Simulation summary

According to LDA, an ultrathin sheet of PbSnO2 in No. 11 (1L) has an ionization potential of 4.71 eV.